Relaxed structures from a DFT study of the gas-phase protolysis MoH(O)2I + H2 → MoH2(O)2 + HI

They can include metastable forms and fragments. Learned potentials proposed many of the starting structures.

The products' complex (3 H, 1 I, 1 Mo and 2 O atoms, singlet), relaxed in ωB97X-D3(BJ):
7
pbc="F F F"
Mo 0.555 -0.603 0.076
H 0.148 0.166 -1.393
I -1.403 1.355 0.552
O 0.188 -2.203 -0.25
O 2.2 -0.307 0.186
H 0.043 -0.434 1.71
H -1.732 2.027 -0.881
